{"formula": "As2Se2S", "sg": "C2/m", "xc": "rev-vdW-DF2", "total magnetic moment per atom [μB/atom]": 0.00}
{"formula": "Ba2Sc4Ac2O11", "sg": "Pmmm", "xc": "GGA-PBE", "total magnetic moment per atom [μB/atom]": 0.00}
{"formula": "BaCuB2O5", "sg": "Pmmm", "xc": "r²SCAN", "total magnetic moment per atom [μB/atom]": 0.00}
{"formula": "Ba2BiNbO6", "sg": "R-3", "xc": "r²SCAN", "total magnetic moment per atom [μB/atom]": 0.00}
{"formula": "Ba2ZnTeO6", "sg": "R-3m", "xc": "HSE", "total magnetic moment per atom [μB/atom]": 0.00}
{"formula": "SrZn", "sg": "Cmcm", "xc": "r²SCAN", "total magnetic moment per atom [μB/atom]": 0.07}
{"formula": "Sr2Au3Cd", "sg": "Cm", "xc": "r²SCAN", "total magnetic moment per atom [μB/atom]": 0.00}
{"formula": "AgCaTeF", "sg": "P4/nmm", "xc": "r²SCAN+rVV10", "total magnetic moment per atom [μB/atom]": 0.00}
{"formula": "Na2TeO4", "sg": "C2/c", "xc": "GGA-PBE", "total magnetic moment per atom [μB/atom]": 0.00}
{"formula": "Mg2In6Bi", "sg": "P-31m", "xc": "GGA-PBE", "total magnetic moment per atom [μB/atom]": 0.00}
{"formula": "Li3B2O4F", "sg": "Ibam", "xc": "r²SCAN", "total magnetic moment per atom [μB/atom]": 0.00}
{"formula": "La3HfAs5", "sg": "P63/mcm", "xc": "r²SCAN", "total magnetic moment per atom [μB/atom]": 0.00}
{"formula": "GaCrVO4", "sg": "Imma", "xc": "PBE+U", "total magnetic moment per atom [μB/atom]": 0.00}
{"formula": "CsCrIBr2", "sg": "P4/mmm", "xc": "r²SCAN+U+rVV10", "total magnetic moment per atom [μB/atom]": 0.80}
{"formula": "Na2MnSe2", "sg": "Ibam", "xc": "r²SCAN+rVV10", "total magnetic moment per atom [μB/atom]": 0.00}
{"formula": "Cs2NiCl6", "sg": "Fm-3m", "xc": "GGA-PBE", "total magnetic moment per atom [μB/atom]": 0.00}